Calculated properties

[rev-vdW-DF2 with HSE06 band edges] LiNbO3-type LiTaO3, substitutional Ru impurity at the Ta site (Ru_{Ta}), Δμi = 0 for all elements, relative to the elemental phases (remark: not checked against measurements): formation energy with the Fermi level at midgap = 7.62 eV, favoured charge state with the Fermi energy at the middle of the band gap = 0.00 e
[HSE06] α-AlF3, Mg at an interstitial site (Mg_{i}), Δμi = 0 for all elements, relative to the elemental phases (remark: a lower state may be missing; not checked against measurements): formation energy with the Fermi level at midgap = -1.41 eV, favoured charge state with the Fermi energy at the middle of the band gap = 2 e, defect formation energy ΔHD,q (q = +2, EF = EV) = -11.94 eV
[HSE06] ScAl7N8 (#8), substitutional Sb impurity at the Al site (Sb_{Al}), ordered alloy, Wyckoff position 2a, coordinated by 4 N at an average distance of 1.91 Å, chemical potentials referenced to the elemental phases (remark: not checked against measurements): formation energy with the Fermi level at midgap = 5.90 eV, favoured charge state with the Fermi energy at the middle of the band gap = 2 e, defect formation energy ΔHD,q (q = +2, EF = EV) = 0.52 eV, defect formation energy ΔHD,q (q = 0, EF = EV) = 6.51 eV, defect formation energy ΔHD,q (q = -1, EF = EV) = 10.79 eV, defect formation energy ΔHD,q (q = -2, EF = EV) = 15.14 eV
[rev-vdW-DF2 with HSE06 band edges] AlN, substitutional Ir impurity at the Al site (Ir_{Al}), Δμi = 0 for all elements, relative to the elemental phases (remark: not checked against measurements): formation energy with the Fermi level at midgap = 7.77 eV, favoured charge state with the Fermi energy at the middle of the band gap = 0.00 e
[r²SCAN+rVV10 with HSE06 band edges] In4AsP3 (#215), C at an interstitial site (C_{i}), ordered alloy, chemical potentials referenced to the elemental phases (remark: a lower state may be missing; not checked against measurements): formation energy with the Fermi level at midgap = 4.31 eV, favoured charge state with the Fermi energy at the middle of the band gap = 0.00 e
[HSE06] wurtzite CdS, substitutional As impurity at the Cd site (As_{Cd}), Δμi = 0 for all elements, relative to the elemental phases (remark: not checked against measurements): formation energy with the Fermi level at midgap = 2.44 eV, favoured charge state with the Fermi energy at the middle of the band gap = 1 e, defect formation energy ΔHD,q (q = +3, EF = EV) = 0.67 eV, defect formation energy ΔHD,q (q = +2, EF = EV) = 0.99 eV, defect formation energy ΔHD,q (q = +1, EF = EV) = 1.32 eV, defect formation energy ΔHD,q (q = 0, EF = EV) = 3.25 eV
[rev-vdW-DF2 with HSE06 band edges] tetragonal PbTiO3, substitutional Ge impurity at the Pb site (Ge_{Pb}), Δμi = 0 for all elements, relative to the elemental phases (remark: not checked against measurements): formation energy with the Fermi level at midgap = 0.42 eV, favoured charge state with the Fermi energy at the middle of the band gap = 0.00 e
[rev-vdW-DF2 with HSE06 band edges] HfZrO4 (#4), substitutional La impurity at the Hf site (La_{Hf}), ordered alloy, chemical potentials referenced to the elemental phases (remark: not checked against measurements): formation energy with the Fermi level at midgap = 1.69 eV, favoured charge state with the Fermi energy at the middle of the band gap = -1 e
[rev-vdW-DF2 with HSE06 band edges] fluorite CeO2, H at an interstitial site (H_{i}), Δμi = 0 for all elements, relative to the elemental phases (remark: not checked against measurements): formation energy with the Fermi level at midgap = 0.05 eV, favoured charge state with the Fermi energy at the middle of the band gap = 1 e
[HSE06] InP, Ru at an interstitial site (Ru_{i}), Δμi = 0 for all elements, relative to the elemental phases (remark: a lower state may be missing; a hybrid suits this metal reservoir poorly; not checked against measurements): formation energy with the Fermi level at midgap = 2.60 eV, favoured charge state with the Fermi energy at the middle of the band gap = 1 e, defect formation energy ΔHD,q (q = +2, EF = EV) = 1.60 eV, defect formation energy ΔHD,q (q = +1, EF = EV) = 1.90 eV, defect formation energy ΔHD,q (q = 0, EF = EV) = 2.78 eV
[rev-vdW-DF2 with HSE06 band edges] 2H-WSe2 (P63/mmc), Bi on W's site, with the pure elements as reservoirs (remark: a lower state may be missing; not checked against measurements): formation energy with the Fermi level at midgap = 4.50 eV, favoured charge state with the Fermi energy at the middle of the band gap = -1 e
[r²SCAN with HSE06 band edges] HfO2 (Pca21), Si on Hf's site, with the pure elements as reservoirs (remark: not checked against measurements): formation energy with the Fermi level at midgap = 4.85 eV, favoured charge state with the Fermi energy at the middle of the band gap = 0.00 e